Simulation summary

Li3AlCl6 (R3) by time-dependent LDA -> main EELS peak energy (TDDFT) 20.9 eV
B2 ruthenium aluminide by time-dependent r2SCAN -> main EELS peak energy (TDDFT) 23.7 eV
Re<sub>2</sub>AlB (Cmcm) by time-dependent r2SCAN -> main EELS peak energy (TDDFT) 25.4 eV
Be<sub>4</sub>N<sub>2</sub>S (Fd-3m) by time-dependent r2SCAN -> main EELS peak energy (TDDFT) 23.8 eV